Calculations on LaRh₂Bi₂ intermetallic (P2₁/m) with r2SCAN yield a DOS at E_F with SOC of 0.64 per eV per atom.

Calculations on silver mercury gallium telluride (AgHg₂GaTe₄) (I4̄2m) with r2SCAN+rVV10 yield a DOS at E_F with SOC of 0.008 per eV per atom.

With r2SCAN, we obtain for NbW2Si6 (C222) a DOS at E_F with SOC of 0.22 per eV per atom and a cohesion energy calculated with SO coupling of 5.82 eV per atom.

Calculations on strontium gold phosphide (Sr₂Au₃P) (Fmmm) with r2SCAN yield a DOS at E_F with SOC of 0.37 per eV per atom.